Calculated properties

Formula, Symmetry, System, Theory, Energy of substitution [eV]
wurtzite GaN, P63mc, "Cd substituting for Ga, 1 in 18", PBEsol, 3.88
FeB-type hafnium monosilicide, -, "Ta on the Hf site (TaHf), sublattice concentration 1/16", PBE, 0.80
thorianite (thoria), -, "F on the O site (FO), sublattice concentration 1/16", PBEsol, 1.58
cubic Ga₄AsN₃, P4̄3m, "Sn on the Ga site (SnGa), sublattice concentration 1/16", PET-OMAD-S+D3(BJ) (machine-learned potential), 1.01